Calculated properties

We ran the filling of voids (a learned potential's choice of filling) on Ac₃SbSe₂ (P6₃/mmc, hexagonal) (element: F) and found that its inserted F per f.u. is 1.